First-principles data

Q: What does r²SCAN give for a (100)-oriented SSc3Se2 surface (space group Immm) (d_slab = 7.5 Å)?
A: The surface energy per unit area is 0.98 J/m2.